Within BEEF-vdW on rescaled rev-vdW-DF2 geometries, I in place of one Si atom in the top plane of the Si-terminated C49-TiSi2(021) surface (axes a < c < b, I relaxes off the site) (remark: the same calculation in rev-vdW-DF2 missed its lab check on pure metals; the real surface would probably be partly covered by its own adatoms) is found to have an I_Si defect formation energy with chemical potentials fixed by gas-phase HI minus ½ H2 for I and the elemental solid for Si of -1.62 eV and an impurity segregation energy, E(this site) − E(same site type 5.4 Å deep) of -5.34 eV.

Within transition-state theory on HSE06-D3(BJ)//r2SCAN+rVV10, RuO4 adsorbed on a full inhibitor layer of acetic acid (bound by AcOH + NH2* → C2H3O2* + NH3; 4.3 per nm²) on amorphous Si3N4 with 4.3 NH2 and 4.3 NH per nm² (1.16 nm² cell) (remark: not checked against measurements; one patch of a glass that a learned potential made; the slab has a lower form; with estimated vibrations) is found to have an Arrhenius activation energy of molecular desorption at 250 °C of 0.54 eV, a log10 of the rate constant for non-dissociative desorption in s⁻¹ at 150 °C of 8.9, a log10 of the rate constant for non-dissociative desorption in s⁻¹ at 250 °C of 10.2 and a log10 of the rate constant for non-dissociative desorption in s⁻¹ at 350 °C of 11.0.

An Al atom (in C2H5Al; bonded to 2 C, and to 2 O of the surface) of the adsorbed product of the step O-AlMe2* + H → O-AlMe(CH2)* + H2 (earlier: AlMe3 monomer binds at O-H and loses Me as CH4) on low-cristobalite SiO2 (101) facet terminated by single silanols at 4.9/nm² (coverage = 0.61/nm2) was studied in PBEsol ΔSCF on r2SCAN+rVV10 geometries (remark: not checked against measurements; the product may have lower forms), where its XPS chemical shift of Al 2p3/2 with respect to Al bound to 3 C in gaseous trimethylaluminium equals -0.19 eV.

Within r2SCAN+rVV10 + transition-state theory with a kT/h prefactor, the Si2N• dangling-bond center near the nitrided SiO2/Si(001) interface (1.9 Å into the amorphous SiO2 from interface 2, total charge 0, reaction: N-H + H′2 → N-H′ + HH′) (remark: one path at one site in one model; the same calculation in HSE06 missed its lab check) is found to have a log₁₀ of the forward reaction rate (s⁻¹) including zero-point energy at 125 °C of -31.5, a log₁₀ of the forward reaction rate (s⁻¹) including zero-point energy at 400 °C of -13.1, a log10(k_reverse [s⁻¹]) at 125 °C, incl. ZPE of -31.5 and a log10(k_reverse [s⁻¹]) at 400 °C, incl. ZPE of -13.1.

The N_O-H_i complex in monoclinic HfO2 (P21/c) (O site with 3 Hf ligands, mean bond length 2.08 Å, net spin moment 0 μB when the charge is +2 and 1 μB when it is +1) was studied in HISS (remark: one charge is never the lowest (negative U); this method missed its lab check), where its (+2/+1) thermodynamic transition level above the valence band edge equals 2.53 eV and its (+2/+1) thermodynamic transition level below the conduction band edge equals 4.04 eV.

The Sn_Al defect in wurtzite AlN was studied in r2SCAN with HSE06 band edges (remark: this method missed its lab check on levels), where its ZPL position for hole capture by a center of charge -1 equals 4.41 eV, its relaxation energy for hole capture in charge state -1 equals 1.09 eV, its mean energy of the phonons coupled to hole capture by a centre of charge -1 equals 63 meV, its Huang–Rhys factor S (lower bound, hole capture, q = -1) equals 17.4, its classical hole capture barrier (q = -1) equals 2.54 eV and its emission FWHM at 300 K for hole capture in charge state -1 equals 0.67 eV.

Within PBEsol, VRh (P4/mmm) (r2SCAN structure) (remark: the lattice has imaginary phonons at 295 K in one or more functionals) is found to have a (ρ₀λ)_a, constant mean free path of 4.90 ×10⁻¹⁶ Ω m², a product of bulk resistivity and electron mean free path for current along c, with constant mean free path of 5.67 ×10⁻¹⁶ Ω m² and a ρ0λ from the directionally averaged conductivity in the constant-mean-free-path approximation of 5.13 ×10⁻¹⁶ Ω m².

the splitting of surface-bound SiH2 into surface-bound SiH and one hydrogen adatom on the nickel/silicon-terminated (010) face of NiSi (b the shortest axis, c the longest) was studied in rev-vdW-DF2 (remark: the saddle has no imaginary mode on a rigid slab), where its length of the breaking Si-H bond in the transition state equals 1.89 angstrom, its net charge on the adsorbate at the saddle point (Bader partitioning) equals -0.31 e and its ΔE_ZPE‡ for the forward reaction equals -0.04 eV.

CCO(a) → C2(a) + O(a) on the W(110) facet was studied in optB88-vdW//rev-vdW-DF2 (remark: the same calculation in rev-vdW-DF2 missed its lab check), where its barrier height from the adsorbed reactant to the transition state equals 0.58 eV.

Within optB88-vdW//rev-vdW-DF2, CF3C(O)CC(CF3)O(a) → CF2C(O)CC(CF3)O(a) + F(a) on the Rh(211) facet (remark: the same calculation in rev-vdW-DF2 missed its lab check) is found to have a barrier height from the adsorbed reactant to the transition state of 0.75 eV.

The In_Ti defect in anatase TiO2 (I41/amd) was studied in r2SCAN (remark: the spin is unsure), where its number of singly occupied orbitals in the +1 charge state equals 0.0, its number of singly occupied orbitals in the 0 charge state equals 1 and its number of singly occupied orbitals in the -1 charge state equals 0.0.

wurtzite Al0.67Sc0.33N with Zn on 4.17% of the cation sites and O on 4.17% of the anion sites (stress-free, one quasi-random Al30Sc16Zn2N46O2 cell) was studied in r2SCAN (remark: the same calculation in r2SCAN+rVV10 missed its lab check), where its kt² equals 23.8 %.

Within scalar-relativistic r2SCAN, an isolated system of one neutral copper atom and one neutral mercury atom (lowest-energy state found, zero impact parameter, as a function of c.m. collision energy) (remark: not checked against measurements) is found to have a turning-point distance for a collision energy of 1000 eV of 0.666 angstrom and a turning-point distance for a collision energy of 3000 eV of 0.4905 angstrom.

Be1 Pd3 (Cmcm) (r²SCAN geometry, a < c < b setting) was studied in LAK + Boltzmann transport with a constant relaxation time (remark: the same calculation in r2SCAN missed its lab check on Hall coefficients for a constant mean free path), where its 295 K ordinary Hall coeff. (low field, B along a, − for electrons, + for holes) equals -1.89 ×10⁻¹⁰ m³/C, its weak-field ordinary Hall coefficient at 295 K with the magnetic field along the b axis equals -2.16 ×10⁻¹⁰ m³/C, its normal Hall coefficient at 295 K in a weak magnetic field parallel to c (negative for n-type conduction) equals -1.57 ×10⁻¹⁰ m³/C and its direction-averaged ordinary low-field Hall coefficient RH at 295 K (negative for electrons) equals -1.88 ×10⁻¹⁰ m³/C.

Within PBEsol, the step (edge ∥ [011]) on the (100) surface (Al termination) of Al1 Ni1 (Pm-3m) (unreconstructed, one layer high, from the vicinal (5 -1 1) surface with terraces 10.1 Å wide, second lowest-energy edge termination in PBEsol at midway chemical potentials, whose least coordinated atom is Al with 6 neighbours, stoichiometric) (remark: such dipoles came out smaller than the few measured ones) is found to have a step dipole per period along the edge (positive values lower the work function) of 0.057 D.

Within LDA on r2SCAN+rVV10 geometries, the 180° domain wall on (100) in polar orthorhombic (Pca21) ZrO2 (with the tetragonal pattern kept and the polar layers shifted by half a cell, strained across the polar axis by 0% along a and -1.5% along b) (remark: not checked against measurements; the cell's two walls differ) is found to have a domain wall formation energy per unit area of 471 mJ/m².